Nd/F co-substituted anatase TiO₂ with 1 Nd on the Ti sublattice and 1 F on the O sublattice per 16 f.u., space group P1, lowest-energy configuration sampled, fully relaxed at zero pressure, a ≤ b in the parent anatase frame, single domain, strain held fixed, 0 K | r2SCAN+rVV10 with PBEsol's Born charges and ε∞ (remark: this method missed its lab check; the cell is polar, so this may be a frozen ferroelectric's response) | effective dielectric constant along the b axis over a ±1 MV/cm field range 61.2 | ΔPb at 1 MV/cm (stiffer polarity) 5.26 μC/cm2 | stored energy density U under an electric field of 1 MV/cm in the less polarizable sense along b 2.61 J/cm³ | P_ind along b at 1 MV/cm (softer field polarity) 5.40 μC/cm2 | charged energy density for a b-axis field of 1 MV/cm with the dielectrically softer polarity 2.71 J/cm³